We ran r2SCAN+D3(BJ) on TaS₂ [R3̄m, #166] and found that its near-Fermi-level density of states (DOS, window half-width ≈ 0.4 eV) is 0.459 states/eV per atom.

We ran TM on BaPdCu₅P₂ [P4/mmm, #123] and found that its near-Fermi-level density of states (DOS, window half-width ≈ 0.4 eV) is 0.358 states/eV per atom.

We ran SCAN+rVV10 on Ti₂Pd₉Ge [P4/mmm, #123] and found that its near-Fermi-level density of states (DOS, window half-width ≈ 0.4 eV) is 0.317 states/eV per atom.

When the point defect Va_Mg⁰ in MgMnPd₆ [I4mm, #107] (32-atom cell) is calculated with HSE06 (remark: doubtful: the cells may be in different spin or electronic states, so their differences needn't come from the stated change), the near-Fermi-level density of states (DOS, window half-width ≈ 0.4 eV) is 0.390 states/eV per atom, the spin polarization around the Fermi energy is -38.55 % and the total spin moment per cell is 23.92 μB.